Simulation summary

## interstitial fluorine near the interface between amorphous SiO2 and the underlying amorphous InGaZnO4, d = 1.7 Å into a-InGaZnO4 (interface 2), coordination 1 Ga + 1 Zn for charge +1 and 1 In + 1 Zn for charge -1
HSE06 hybrid DFT results
remark: one site in one model; the glass itself may hold the carrier; includes a wider rearrangement of the stack; involves a charge at which the stack's own anions bond to each other; the defect moves or rebonds away from this site; its depth differs with its charge; this method missed its lab check
Fermi level above the amorphous InGaZnO4 VBM at which charge states +1 and -1 have equal formation energy: 0.94 eV
(+1/-1) charge transition level below the CBM of amorphous InGaZnO4: 1.69 eV
Fermi level above the amorphous SiO2 VBM at which charge states +1 and -1 have equal formation energy: 2.10 eV
(+1/-1) charge transition level below the CBM of amorphous SiO2: 5.37 eV